Computed values

Crystal & System & Functional & Remark & C_Q(¹⁷O) [MHz] \\
\hline
reduced-density amorphous InGaZnO$_4$ (ρ = 5.24 g cm⁻³) & O atom (bonded to 1 In, 1 Ga and 1 Zn; 3.22 Å from the defect) at an O vacancy (charge +2; the missing O was bonded to 2 Ga and 1 Zn; nearest metals Ga at 2.3 Å, Ga at 2.8 Å, Zn at 3.4 Å and In at 4.0 Å) & HSE06 on r2SCAN geometries & such values missed their lab check; a learned potential made the glass & 4.84 \\